{"compound": "AlInNSb(11-20) surface", "space_group": "P3m1", "system": "thickness t = 5.8 Å", "method": "PET-OMat-S (machine-learned potential)", "specific surface energy [J/m²]": 0.32}
{"compound": "PtSe2Te2Ti", "space_group": "Pm", "system": "2D sheet, 2-layer slab", "method": "r²SCAN+rVV10", "electronic DOS in a window of about ±0.2 eV centered on the Fermi energy [states/eV per atom]": 0.203}
{"compound": "Al5In3N8", "space_group": "Pm", "system": "neutral vacancy on the N sublattice (site 3 of 8), periodic cell with 32 atoms", "method": "r2SCAN meta-GGA", "net spin magnetic moment per cell [Bohr magnetons]": 0.904, "maximum site-projected spin moment [Bohr magnetons]": 0.043}
{"compound": "OZn", "space_group": "F-43m", "system": "neutral vacancy on the O sublattice, periodic cell with 32 atoms", "method": "DFT (PBEsol)", "theoretical maximum bandgap in the neighbourhood of the Fermi energy [eV]": 1.854, "theoretical highest occupied to lowest unoccupied eigenvalue gap [eV]": 1.854, "observed": "undoped OZn (zinc blende, F-43m): band gap 3.27 eV"}
{"compound": "BrCl4Cs2ITi(100) surface", "space_group": "I4mm", "system": "thickness t = 3.7 Å", "method": "DFT (PBE)", "CBM depth below vacuum [eV]": 4.50}
{"compound": "PdSe", "space_group": "P-3m1", "system": "neutral Pd-on-Se antisite defect, periodic cell with 36 atoms", "method": "DFT (PBEsol)", "average outward displacement of the defect's nearest neighbors [angstrom]": 0.119, "largest displacement magnitude among host-lattice atoms [angstrom]": 0.493}
{"compound": "TaMoS3Se", "space_group": "P3m1", "system": "As substituting for S (site 3 of 3), 1 in 12", "method": "PBE+D3(BJ)", "a-axis lattice constant [angstrom]": 3.260, "c-axis length [angstrom]": 12.17, "mean dopant–neighbour distance over the 3 closest atoms [angstrom]": 2.609, "lattice volume change on a per-atom basis [%]": 0.200}
{"compound": "ThCr2Si2-type As2LaPd2", "method": "r2SCAN meta-GGA", "a-axis lattice constant [angstrom]": 4.337, "c-axis length [angstrom]": 10.40}
{"compound": "anatase TiO2", "space_group": "I41/amd", "system": "(110) surface, 4.0 Å film", "method": "SevenNet-l3i5 (machine-learned potential)", "specific surface energy [J/m²]": 1.37, "observed": "TiO2 (anatase, I41/amd): mean surface energy 0.74 J/m² (anhydrous surface)"}
{"compound": "fcc Ag(110) surface", "system": "thickness t = 7.1 Å", "method": "DFT-LDA", "electron work function [eV]": 4.59, "observed": "work function 4.52 eV (single crystal, (110) face, photoelectric)"}
{"compound": "HfZrW4", "space_group": "F-43m", "system": "neutral W vacancy, 24-atom cell", "method": "DFT (PBE)", "average outward displacement of the defect's nearest neighbors [angstrom]": -0.078, "largest displacement magnitude among host-lattice atoms [angstrom]": 0.088}
{"compound": "AuCu3", "space_group": "P-6m2", "method": "SCAN", "remark": "doubtful: it includes the strain energy of another functional's geometry", "ΔHf [eV atom⁻¹]": 0.08, "observed": "AuCu3 (phase not stated): formation enthalpy -6.84 kcal/mol (298.15 K)"}
{"compound": "Ga3Al3As2PSb3", "space_group": "P31m", "system": "(10-10) surface, 6.3 Å film", "method": "DFT (PBE)", "IP [eV]": 5.03}
{"compound": "GePd4Pt2Si2", "space_group": "Amm2", "system": "Ni-on-Pt substitution (4-fold site), site fraction 1/8", "method": "DFT (PBE)", "electronic DOS in a window of about ±0.4 eV centered on the Fermi energy [states/eV per atom]": 0.225}
{"compound": "BiSbSe3", "space_group": "R3m", "system": "2D sheet, 2-layer slab", "method": "PBE+D3(BJ)", "remark": "doubtful", "IP [eV]": 5.42}
{"compound": "Hf2LuZr(11-20) surface", "space_group": "P-6m2", "system": "thickness t = 4.8 Å", "method": "DFT (PBEsol)", "specific surface energy [J/m²]": 1.72}